Crystal  Case  Method  Remark  Nuclear quadrupole coupling constant C_Q of ⁷¹Ga [MHz]
amorphous InGaZnO4 of low density (5.53 g/cm³)  Ga atom (bonded to 4 O; 3.88 Å from the defect) at an O vacancy (charge 0; the missing O was bonded to 1 In and 2 Ga; nearest metals Ga at 1.5 Å, In at 1.7 Å, Ga at 2.5 Å, Zn at 3.3 Å and In at 3.4 Å)  LAK on r2SCAN geometries  such values missed their lab check; a learned potential made the glass  18.4